First-principles data

[r2SCAN] tetragonal MnCr4 in I4/m, #87: C12 = 20.7 GPa, C13 = 14.1 GPa
[HSE06 + SOC] rhombohedral Bi8Te9 in R-3m, #166, n-type carriers: highest power factor normalised by the relaxation time at 300 K = 5.8 ×10¹⁰ W/(m K² s)
[r2SCAN] cubic Fe4MnHf in F-43m, #216: energy above the convex hull = 9 meV atom⁻¹
[r2SCAN] non-crystalline O-Hf-Si (16.7 at.% Hf and 16.7 at.% Si, balance O), Cr-for-Hf substitution (Cr_Hf), mean over sites, Fermi level at the valence band's top, against bcc Cr and hcp Hf (remark: the same calculation in HSE06 failed its lab check; a learned potential made the glass): formation energy of the +2 charge state = 4.51 eV, formation energy of the +1 charge state = 4.45 eV, formation energy of the 0 charge state = 5.27 eV, formation energy of the -1 charge state = 7.23 eV, formation energy of the -2 charge state = 11.30 eV